DFT results

DFT-PBEsol gives P diffusion along the Ir Σ5(001) twist GB (fcc) (remark: the same calculation in r2SCAN missed its lab check) a segregation energy referenced to the solute's lowest-energy site in bulk Ir (negative values favor segregation) of -1.51 eV.